Calculated properties

a-InGaZnO$_{4}$, O atom (bonded to 2 Ga and 1 Zn; 3.89 Å from the defect) at interstitial H (charge -1; as H on metal; nearest metals Zn at 1.6 Å, Zn at 1.7 Å, Zn at 3.0 Å, Ga at 3.1 Å and Zn at 3.2 Å)
functional: r2SCAN
remark: not checked against measurements; a learned potential made the glass; usually not the lowest form at this charge; without the cell's charged background, about 0.2 eV higher per unit of positive charge; with the core hole its sign may differ
initial-state O 1s core-level binding energy shift relative to the O average in the defect-free film: 0.17 eV
initial-state O 1s core-level binding energy shift relative to the same atom in the defect-free structure: 0.07 eV

α-quartz SiO2(0001) with 9.7 F per nm², band of the Si-F stretch of F bonded to Si (the lower in wavenumber of 2 such; one mode per cell), 1.4 nm² cell
functional: rev-vdW-DF2
remark: such values missed their lab check in r2SCAN+rVV10
harmonic vibrational frequency: 903 cm-1

amorphous indium gallium zinc oxide with an atomic ratio of In:Ga:Zn = 1:3:2, O atom (bonded to 2 In and 1 Zn at 1.92 to 2.06 Å), defect-free, quenched sample 4
functional: r2SCAN with semicore states
remark: such values missed their lab check; a learned potential made the glass
C_Q(¹⁷O): 6.18 MHz

4L WSe$_{2}$ (AbA/CaC/AbA/BaB), sites lettered from the bottom, anions in capitals
functional: rev-vdW-DF2 with spin-orbit coupling
remark: not checked against measurements
valence-band maximum (VBM) at Γ vs. vacuum above the slab: -5.069 eV
layer-projected weight of the valence band maximum (VBM) on layer 1 from the bottom: 8 %
layer-projected weight of the valence band maximum (VBM) on layer 2 from the bottom: 34 %
layer-projected weight of the valence band maximum (VBM) on layer 3 from the bottom: 45 %
layer-projected weight of the valence band maximum (VBM) on layer 4 from the bottom: 13 %
vacuum-aligned CBM at fractional position 0.56 along Γ→K (top-side vacuum reference): -4.121 eV

the aqueous equilibrium [Co(NH3)4(H2O)2]³⁺ ⇌ [Co(NH3)4(OH)(H2O)]²⁺ + H⁺
functional: PBE0-D3(BJ)/SMD//B3LYP-D4 with 12 explicit outer waters
remark: the same calculation in ωB97M-V/SMD missed its lab check; the method's mean absolute error on like measurements is 2.2 log units
−log₁₀ K$_{a}$ (T = 25 °C): 3.4

fluorinated α-Al2O3(0001), with 15.3 bridging F per nm², etch step *AlF3 + HF(g) → *AlF3-F + H (on 1 O) (HF splitting its H-F bond), 1.37 nm² cell
functional: transition-state theory on r2SCAN+rVV10
remark: not checked against measurements; a lower path may exist; a surface atom is also pulled from its site
decadic logarithm of the barrier-crossing frequency per vacant site in s⁻¹ from the gas at 1 Torr and 25 °C: -58.9
decadic logarithm of the barrier-crossing frequency per vacant site in s⁻¹ from the gas at 1 Torr and 250 °C: -32.4
decadic logarithm of the barrier-crossing frequency per vacant site in s⁻¹ from the gas at 1 Torr and 600 °C: -18.3
log10 of the rate constant in s⁻¹ for passage from the adsorbed state through the TS at 25 °C: -52.6

2H-WS2 [P63/mmc], Se on S's site
functional: DD-RSH-CAM
only stable charge state: 0.00 e

neutral Xe atom interacting with a neutral Bi atom in vacuum, lowest electronic state found, relative to the separate atoms
functional: scalar-relativistic LDA
remark: not checked against measurements; lacks spin-orbit coupling, which matters here
interatomic potential at 1.2 Å: 174.1 eV
interatomic potential at 1.3 Å: 119.1 eV
interatomic potential at 1.4 Å: 82.79 eV
interatomic potential at 1.5 Å: 58.12 eV
interatomic potential at 1.6 Å: 40.99 eV
interatomic potential at 1.8 Å: 20.38 eV

the aqueous cleavage of the Ge-O bond of Ge(OH)2F-OGe(OH)3 (a cluster model of GeO2) by water, 3 further explicit waters, in pure water, associative path
functional: r2SCAN-D4/SMD//B3LYP-D4
remark: this method missed its lab check; in ωB97M-V/SMD it lies below a neighboring minimum, so is no barrier from that side
Gibbs free energy of the second transition state (H transfer) relative to the separated reactants at 25 °C: -16.8 kJ mol⁻¹

the reaction SiH3Cl* → SiH2Cl* + H* on Si-terminated tetragonal MoSi2(112) precovered with 12.1 O per nm², 1.24 nm² cell
functional: r2SCAN+rVV10//rev-vdW-DF2
remark: not checked against measurements; the surface itself rearranges; the layer has a lower arrangement that the search missed; may include a further rebuilding of the surface
ΔE$_{r}$ (each adsorbed species calculated separately): -0.34 eV

gas-phase ion-pair formation e⁻ + Ta(NEtMe)2 → Ta(NEtMe)⁻ + NEtMe⁺ (rearranged) + e⁻
functional: ωB97M-V//ωB97X-D3(BJ)
remark: not checked against measurements
thermodynamic threshold energy at 0 K: 8.94 eV

a free-standing (111) film of 5 cation layers cut from monoclinic (P21/c) Hf0.5Zr0.5O2, Hf and Zr in alternate planes, with 4 HF taken up on each face per 49 Å² cell
functional: r2SCAN+rVV10
remark: not checked against measurements; sensitive to the arrangement of H
average bond length of H$_{2}$O bonded to 1 cation on the surface with the higher vacuum level: 2.28 Å
mean QTAIM charge of H$_{2}$O bonded to 1 cation at the surface with the higher vacuum energy level: 0.06 e

gas-phase dissociative ionization e⁻ + SnHMe2 → SnHMe + CH3⁺ + 2 e⁻
functional: r2SCAN-D4//ωB97X-D3(BJ)
remark: not checked against measurements
thermodynamic threshold energy at 0 K: 11.82 eV

an isolated pair of neutral Al and Ba atoms, lowest electronic state found, relative to the separate atoms
functional: scalar-relativistic PBE0
remark: not checked against measurements
interatomic potential at 0.6 Å: 789.3 eV
interatomic potential at 0.7 Å: 480.8 eV
interatomic potential at 0.8 Å: 301.6 eV
interatomic potential at 0.9 Å: 199.4 eV
interatomic potential at 1 Å: 138.8 eV
interatomic potential at 1.1 Å: 99.60 eV

the aqueous cleavage of the Ge-Ge bond of GeH(SiH3)2-GeH3 (a cluster model of SiGe) by HF2⁻, 3 further explicit waters, etchant at 1 mol/L, an alternative to the lowest path found, direct path with no adduct
functional: LC-ωPBE-D3(BJ)/SMD//B3LYP-D4
remark: this method missed its lab check; ωB97M-V's barriers for Ge and SiGe are far above those from measured etch rates
activation free energy at 25 °C (largest rise from the reactants or any earlier minimum): 183.1 kJ mol⁻¹

RhCl3 on Rh(211)
functional: RPBE//rev-vdW-DF2
remark: the same calculation in rev-vdW-DF2 missed its lab check; some starts fell apart, so it may be short-lived
adsorption energy, with more negative values meaning stronger binding: -4.25 eV
reaction energy of formation from solid rhodium, gaseous HCl and gaseous H$_{2}$: -2.03 eV